Calculated properties

Fe3CoLi2O6 (C2) by r2SCAN+U => calculated minimum direct band gap 1.04 eV